Simulation summary

Q: What does r2SCAN-D4//ωB97X-D3(BJ) give for the FeBr(CO) + Br⁺ + 2e⁻ channel in the electron ionization of gas-phase FeBr$_2$(CO) (remark: not checked against measurements)?
A: The thermochemical threshold at 0 K is 14.61 eV.

Task: estimate the r2SCAN-D4//ωB97X-D3(BJ) result for the gas-phase dissociative ionization e⁻ + ZrCl3(NCO) → ZrCl3⁺ + NCO + 2 e⁻ (remark: not checked against measurements).
Answer: thermochemical threshold at 0 K 12.74 eV